Computed values

| Crystal | Symmetry | Case | Theory | Remark | Trajectory's peak potential energy above that of the defect-free crystal [eV] |
|---|---|---|---|---|---|
| cubic Si | Fd-3m | PKA on the Si sublattice, 144-atom simulation box at 0 K, one trajectory at recoil energy 17.2 eV, 4 bonded Si neighbours, knock-on along [1 0.31 -0.38] at 56° to the direction towards one of them, Si atom 4.5 Å forward along the recoil axis and 0.2 Å off it | RPBE on r2SCAN geometries | not checked against measurements | 13.76 |